WMoTi2Se8 (P-6m2), 1 + 1 superlattice; DFT-r2SCAN (remark: doubtful: it includes the strain energy of another functional's geometry); enthalpy of formation -0.90 eV atom⁻¹
Mg2Na2SbAs (Pccm), 2 + 2 superlattice; PET-MAD-S 1.6 (machine-learned potential); enthalpy of formation -0.72 eV atom⁻¹
Sn2Pb2Se2TeS (P4/mmm), 2 + 2 superlattice; DFT-PBEsol; enthalpy of formation -0.41 eV atom⁻¹
WMoZr2Ge4Si4 (Pmc2_1), 2 + 2 superlattice; r2SCAN+SOC (remark: doubtful: it includes the strain energy of another functional's geometry); enthalpy of formation -0.18 eV atom⁻¹
Mo2Ti2CN (Imm2); revTPSS (remark: doubtful: it includes the strain energy of another functional's geometry); enthalpy of formation -0.64 eV atom⁻¹
Li2CuHgSb2 (P3m1), 4 + 4 superlattice; SevenNet-0 (machine-learned potential); enthalpy of formation -0.28 eV atom⁻¹
TiVNbHfSi8 (Cm), 1 + 1 superlattice; DFT-PBE (remark: doubtful: it includes the strain energy of another functional's geometry); enthalpy of formation -0.42 eV atom⁻¹
Ge4SSeTe2 (Pm); rSCAN (remark: doubtful: it includes the strain energy of another functional's geometry); enthalpy of formation -0.08 eV atom⁻¹
MgCdZn2O4 (Pm), 1 + 1 superlattice; DFT-PBEsol; enthalpy of formation -1.66 eV atom⁻¹
In2GaScO6 (P-6m2), 1 + 1 superlattice; DFT-PBEsol; enthalpy of formation -2.20 eV atom⁻¹
SnCuMg (F-43m); DFT-PBEsol; enthalpy of formation -0.20 eV atom⁻¹
Ga2Al2P3N (Amm2), 1 + 1 superlattice; PET-OMAD-S (machine-learned potential); enthalpy of formation -0.46 eV atom⁻¹
V2SSeTe2 (P3m1); r2SCAN+rVV10 (remark: doubtful: it includes the strain energy of another functional's geometry); enthalpy of formation -0.66 eV atom⁻¹
GeBiSbSe4, 2D sheet; DFT (LDA) (remark: doubtful: it includes the strain energy of another functional's geometry); enthalpy of formation -0.21 eV atom⁻¹
MgIrY (Imma); rev-vdW-DF2 (remark: doubtful: it includes the strain energy of another functional's geometry); enthalpy of formation -0.50 eV atom⁻¹
Ga2Al2SbAs3 (R3m); PBE+D3(BJ) (remark: doubtful: it includes the strain energy of another functional's geometry); enthalpy of formation -0.25 eV atom⁻¹
NbTaZr2N4 (Cm), 1 + 1 superlattice; DFT-r2SCAN; enthalpy of formation -1.60 eV atom⁻¹
Ag2GaAlO4 (P-3m1); MS2 (remark: doubtful: it includes the strain energy of another functional's geometry); enthalpy of formation -1.60 eV atom⁻¹
ZnSiO3 (C2/m); revPBE; enthalpy of formation -1.90 eV atom⁻¹ [experiment: ZnSiO3 (phase not stated): formation enthalpy = -1260 kJ/mol (298 K)]
ZrHfSe2Te2 (Pm); PBE+D3(BJ); enthalpy of formation -1.09 eV atom⁻¹
Cd4TeSSe2 (P3m1), 1 + 1 superlattice; DFT-PBE (remark: doubtful: it includes the strain energy of another functional's geometry); enthalpy of formation -0.55 eV atom⁻¹
LiAgGa2O4 (P3m1), 2 + 2 superlattice; DFT-PBEsol; enthalpy of formation -1.45 eV atom⁻¹
Ga2Al2P2AsSb (Cm), 4 + 4 superlattice; DFT-PBEsol; enthalpy of formation -0.31 eV atom⁻¹
Pd2GeSi (Pmc2_1); DFT-PBE; enthalpy of formation -0.47 eV atom⁻¹
HfZrS2TeSe (Pm), 2 + 2 superlattice; DFT (LDA) (remark: doubtful: it includes the strain energy of another functional's geometry); enthalpy of formation -1.38 eV atom⁻¹
GaInSbAs (R3m); DFT-r2SCAN (remark: doubtful: it includes the strain energy of another functional's geometry); enthalpy of formation -0.33 eV atom⁻¹
Cu3RhN (Pm-3m); BLYP; enthalpy of formation 0.26 eV atom⁻¹
Mg3AsP (P-3m1), 2 + 2 superlattice; DFT-PBEsol; enthalpy of formation -0.62 eV atom⁻¹
NbTaLiNaO6 (R3), 1 + 1 superlattice; DFT-r2SCAN (remark: doubtful: it includes the strain energy of another functional's geometry); enthalpy of formation -2.80 eV atom⁻¹
InSe, 2D sheet; PET-MAD-S 1.6+D3(BJ) (machine-learned potential); enthalpy of formation -0.61 eV atom⁻¹
TiSeTe (P3m1); DFT-PBEsol; enthalpy of formation -0.94 eV atom⁻¹
Ga2InAlSbAs3 (R3m), 2 + 2 superlattice; DFT-PBE; enthalpy of formation -0.25 eV atom⁻¹